DFT results

Ag3Te2(001) surface (space group P-421m) (10.2 Å thick layer) was studied in r²SCAN, where its density of states within about 0.2 eV of the Fermi level equals 0.621 states/eV per atom.

The (110) surface of MgLaNiAl (space group Cmc21) (11.9 Å film) was studied in r²SCAN-L, where its density of states within about 0.2 eV of the Fermi level equals 0.625 states/eV per atom.

Y3Ru2Ni(110) surface (space group P4/mmm) (9.5 Å thick layer) was studied in PBEsol, where its density of states within about 0.2 eV of the Fermi level equals 0.868 states/eV per atom.

Within HSE06, the (100) surface of Ba3Rh (space group Cmcm) (10.6 Å film) is found to have a density of states within about 0.2 eV of the Fermi level of 0.752 states/eV per atom.